DFT results

Task: estimate the HSE06@PBE result for a (10$\bar{1}$0)-oriented surface of wurtzite zinc oxide (P6$_3$mc, #186) (5.6 Å thick film).
Answer: theoretical band gap 3.02 eV
Experimentally, bulk ZnO (P63mc) has a band gap of 3.2 eV (300 K).

Task: estimate the r2SCAN result for cubic NaTaO3 (Pm-3m).
Answer: theoretical band gap 2.85 eV
Experiment gives NaTaO3 (orthorhombic, Pnma) a band gap of 4.1 eV (direct).

Q: What does HSE06@PBE give for a (110)-oriented surface of chernovite-(Y) (yttrium arsenate) (5.0 Å thick film)?
A: The theoretical band gap is 5.50 eV.

Q: What does r2SCAN give for the bismuth iron ruthenium oxide Bi$_2$FeRuO$_6$ (R3, #146)?
A: The theoretical band gap is 0.00 eV.